formula & space group & system & method & remark & result \\
\hline
amorphous SiO2 with 4.1 OH per nm² & - & reaction O-H* + HfCpCl3 → O-Hf(C5H5)Cl2* + HCl (HfCpCl3 = trichloro(cyclopentadienyl)hafnium) at a full inhibitor layer of (dimethylamino)trimethylsilane (bound by SiMe3(NMe2) + H* → SiC3H9* + C2H7N; 2.8 per nm²), less one molecule per cell,, 1.45 nm² cell, gas at 10 Pa & transition-state theory on HSE06-D3(BJ)//r²SCAN+rVV10 & not checked against measurements; one patch of a glass that a learned potential made; the slab has a lower form; with estimated vibrations & Ea(from adsorbed state, 250 °C) in the Arrhenius rate law 0.71 eV; base-10 logarithm of the unimolecular rate constant from the adsorbed state in s⁻¹ at 250 °C 5.1; log10 of the rate constant of the reverse reaction in s⁻¹ at 250 °C 9.8; Arrhenius desorption energy E_des of the gaseous product, T = 250 °C 0.15 eV; decadic logarithm of the rate constant for release of the gaseous product from the surface in s⁻¹ at 250 °C 13.0; base-10 logarithm of the reactive sticking coefficient, 250 °C -5.3 \\
gaseous CoHI(CO)2(NO) & - & - & PBE0-D3(BJ)//ωB97X-D3(BJ) & spin-contaminated & ΔEST (triplet minus singlet) 54.7 kJ mol⁻¹ \\
3C-silicon carbide & - & chromium incorporated on the silicon sublattice, neutral defect with 2 unpaired electrons, concentration 1 × 10²⁰ cm⁻³ & PBEsol (partly with r²SCAN force constants) + T-matrix and Boltzmann transport & the same calculation in r2SCAN missed its lab check; leaves out scattering by the defect's spin or reorientation; may not be converged in the phonon mesh; from a small supercell, whose images affect the defect strongly & suppression of the phonon thermal conductivity at 300 K 46 %; increase in thermal resistivity at 300 K 1.7 m K/kW \\
SiO(ads) on Mo(111) & - & - & detailed balance with unit sticking on RPBE//rev-vdW-DF2 & the same calculation in rev-vdW-DF2 missed its lab check on binding energies & log10(kd/s⁻¹) for desorption at 200 °C -21.7; log10(kd/s⁻¹) for desorption at 300 °C -15.1; log10(kd/s⁻¹) for desorption at 400 °C -10.4 \\
Ir_4 cluster on graphene & - & prior to any reaction with the substrate & rev-vdW-DF2 & the same calculation in r2SCAN+rVV10 missed its lab check & energy of the heaped or upright form less the flat-lying form -0.85 eV \\
clean ruthenium (0001) surface & - & tetrakis(tert-butoxo)hafnium adsorbed on a full inhibitor layer of (dimethylamino)trimethylsilane (bound by SiMe3(NMe2) → SiC5H14N* + ½ H2; 1.9 per nm²), less one molecule per cell,, supercell area of 1.57 nm² & optB88-vdW//r²SCAN+rVV10 & not checked against measurements; the inhibitors move aside, over an unknown barrier & E_ads of the molecule (negative = bound) -1.50 eV \\
dissociation of C₂H₃Cl into CHClCH and H in the gas phase & - & parent molecule: chloroethylene & PBE0-D3(BJ)//ωB97X-D3(BJ) & not checked against measurements & D_0 4.63 eV \\
platinum & No. 225 & freestanding (111) thin film (t = 2.26 nm), 10 ML, T = 300 K, I ∥ [101̄] & r²SCAN on rescaled PBEsol geometries & not checked against measurements & ballistic conductance divided by width (Gb/W) 53.7 G₀/nm; ballistic conductance per unit area 1.83 ×10¹⁵ S/m²; ballistic G/A as a fraction of the bulk value 0.899; CRTA conductivity divided by the bulk value at identical τ 0.730 \\
tBuCOOH adsorbed on TiN(111), with a full layer of O in the places of the next N, and H on one O in three & - & molecular adsorption, coverage 1.08 nm⁻² & r²SCAN+rVV10 & an idealized termination & surface preparation energy (distortion to the adsorption geometry) 0.10 eV; E_def(adsorbate) 0.14 eV; adsorbate-surface interaction energy E_int at the adsorbed geometry -1.37 eV; non-local dispersion part of the adsorption energy -0.41 eV \\
GeCl₄ on H-terminated Si₀.₅Ge₀.₅(100)-(2×1), with one H per dimer atom & - & molecular adsorption, coverage 0.82 nm⁻² & rev-vdW-DF2//r²SCAN+rVV10 & not checked against measurements; one random arrangement of the alloy; at best metastable, as a reacted form is lower in r2SCAN+rVV10 & adsorption energy, negative when adsorption is favourable -0.32 eV \\
amorphous HfO₂ surface with an OH density of 6.7 nm⁻² & - & reaction SiMe2(tBu)(NMe2) → SiMe2(tBu)* + NMe2* (with further changes of bonds; SiMe2(tBu)(NMe2) = (tert-butyl)(dimethylamino)dimethylsilane), supercell area of 1.19 nm² & r²SCAN+rVV10 & this method missed its lab check on barriers; a lower path may exist; one patch of a glass that a learned potential made & activation energy from the adsorbed state 2.02 eV; transition-state energy referenced to the reactants at infinite separation 0.83 eV \\
low-density a-InGaZnO₄ model with ρ = 5.53 g·cm⁻³ & - & Zn atom (bonded to 5 O; 3.88 Å from the defect) at an O vacancy (charge +2; the missing O was bonded to 2 In, 1 Ga and 1 Zn; nearest metals Ga at 2.2 Å, In at 2.3 Å, In at 2.6 Å, Zn at 3.7 Å and Zn at 3.7 Å) & LAK on r²SCAN geometries & such values missed their lab check; a learned potential made the glass; includes a lasting rearrangement of the glass & ⁶⁷Zn NMR quadrupolar coupling parameter C_Q -21.3 MHz \\
unpassivated silicon (100) in the p(2×2) tilted-dimer structure & - & I atom (in H2ISi; bonded to Si, and to Si of the surface) of reacted SiH2I2 (split into H2ISi (on Si) and I (on Si)), adsorbate coverage of 0.85 per nm² & PBEsol ΔSCF on r²SCAN+rVV10 geometries & not checked against measurements; other products may be lower & I 3d5/2 CLS vs. Si-bonded I in gas-phase SiH₂I₂ -0.95 eV \\
an extra Na atom in amorphous TiN & - & relaxed from the largest voids, mean over sites & RPBE on r²SCAN geometries & the same calculation in r2SCAN missed its lab check; a learned potential made the glass; the glass settled further at some sites; single hops understate the barrier to diffusion & activation energy of the lowest-barrier elementary jump 1.81 eV; saddle-point solution energy of the lowest-barrier hop vs. bulk Na 2.96 eV \\
non-crystalline In–Ga–Zn oxide with [In]:[Ga]:[Zn] = 1:3:2 & - & Zn atom (bonded to 4 O; 3.16 Å from the defect) at interstitial H (charge -1; as a hydroxyl; nearest metals Zn at 2.4 Å, In at 2.7 Å, In at 2.8 Å, Ga at 2.8 Å and Ga at 3.0 Å) & LAK on r²SCAN geometries & such values missed their lab check; a learned potential made the glass; it may ionize in a larger cell; metals trap two of the electrons, and in HSE06 such forms are almost never as stable as charge +1; the sign means little, as η is near 1 & ⁶⁷Zn NMR quadrupolar coupling parameter C_Q 20.8 MHz \\
monoclinic arsenic triselenide & - & interstitial tantalum & r²SCAN+rVV10 with HSE06 band edges & a lower state may be missing; such peaks were too low in GaN & emission peak energy for radiative hole capture in charge state -1 0.82 eV \\
Li adatom on freestanding h-BN (monolayer) with a four-atom pore, made by removing one N and its three neighbours, with each of the 6 rim atoms capped by a single H & - & - & r²SCAN+rVV10 & not checked against measurements & energy barrier for passing through the monolayer from the landing site 0.54 eV \\
β-Si₃N₄(0001) with NH₂ and NH coverages of 6.0 and 6.0 nm⁻² & - & band of the N-H stretch of weakly hydrogen-bonded NH2 bonded to Hf and Si (the lower in wavenumber of 2 such; one mode per cell) at the reacting site after the step N-HfCl3* + NH3 → N-HfCl2(NH2)* + HCl (earlier: HfCl4 binds at N-H and loses Cl as HCl), simulation cell of 1.5 nm² & rev-vdW-DF2 & the product may have lower forms & mean length of the bonds involved in the stretch 1.033 Å \\
α-Ga2O3 & R-3c & interstitial F & r²SCAN & the guest may have taken a host atom's site & r_min(F–Ga), charge state q = +2 2.01 Å \\
the reaction SiO* → O* + Si* on Al-terminated RuAl(100) & - & - & harmonic transition-state theory on optB88-vdW//rev-vdW-DF2 & the same calculation in rev-vdW-DF2 missed its lab check on barriers & base-10 logarithm of the forward reaction rate constant in s⁻¹ at 200 °C 3.4; base-10 logarithm of the forward reaction rate constant in s⁻¹ at 300 °C 5.0; base-10 logarithm of the forward reaction rate constant in s⁻¹ at 400 °C 6.2; log10 of the site-normalized backward rate constant in s⁻¹ at unit coverages, 300 °C 5.5; base-10 logarithm of the reactive sticking coefficient at 300 °C 0.0 \\
excess hydrogen atom in a-MoN & - & ensemble average over cells, tunneling effects ignored & PBEsol + harmonic transition-state theory on rescaled r²SCAN geometries and vibrations & not checked against measurements; an unconverged hop may be higher; for H in metallic glasses such barriers are mostly above the measured ones; a learned potential made the glass; may be off by several orders of magnitude & log₁₀ D (D in m²/s) at 25 °C -27.5; log₁₀ D (D in m²/s) at 100 °C -23.3; log₁₀ D (D in m²/s) at 400 °C -15.7 \\
breakup of the free negative ion LuOCl⁻ into LuO and Cl⁻ fragments & - & - & ωB97M-V//ωB97X-D3(BJ) & not checked against measurements & 0 K dissociation energy 2.60 eV \\
amorphous WO3 with 4.1 OH per nm² (a model of tungsten's native oxide) & - & bis(ethylcyclopentadienyl)ruthenium adsorbed on a full inhibitor layer of trimethoxy(propyl)silane (bound by Si(nPr)(OMe)3 + H* → SiC5H13O2* + CH4O; 2.0 per nm²), 1.46 nm² cell & HSE06-D3(BJ)//r²SCAN+rVV10 & not checked against measurements; one patch of a glass that a learned potential made & E_ads of the molecule (negative = bound) -0.88 eV \\
bis(hexafluoroacetylacetonato)palladium adsorbed on bare Cu(111) & - & molecular adsorption, coverage 0.67 nm⁻² & vdW-DF2 & - & min. d(Pd–Cu), adsorbate Pd to surface Cu 2.70 Å \\